TlAlPo2 [I4/mcm] by PET-MAD-S 1.6 (machine-learned potential) → isotropic shear modulus μ (Hill approximation) 11.28 GPa, Young's modulus E in the Hill approximation 29.08 GPa, elastic modulus C11 30.05 GPa, elastic modulus C12 16.32 GPa, elastic modulus C13 16.23 GPa, elastic modulus C33 56.89 GPa
InGaTe [P3m1], (11-20) facet, 4.2 Å thick film by HSE06 → ionisation energy 4.4 eV
LaRhGa5 [P4/mmm], Zn substituting for Ga (12-fold site), 1 in 20 by optB88-vdW → D(E) averaged from about 0.4 eV below to about 0.4 eV above EF 0.330 states/eV per atom
Sr2MnO3Cl [P4/nmm] by r2SCAN+rVV10 → D(E) averaged from about 0.4 eV below to about 0.4 eV above EF 0.163 states/eV per atom, spin polarisation near the Fermi level 100 %, largest on-site spin moment 3.425 μB
K2NbSnO6 [Fm-3m], V substituting for Nb, 1 in 4 by HSEsol (remark: doubtful: the k-mesh, or the interpolation on it, may be too coarse) → total spin magnetic moment of the cell 2.506 μB, largest on-site spin moment 0.402 μB
SrZn3Ga [I4mm], substitutional aluminum on the gallium site (Al(Ga)), site fraction 1/5 by PBEsol → substitution energy 0.4 eV
SrPdSi3 [I4mm], (100) facet, 8.5 Å thick film by PBEsol → electron work function 3.9 eV
MgCdZn3Te5 [R3m], (11-20) facet, 8.8 Å thick film by r2SCAN → ionisation energy 5.6 eV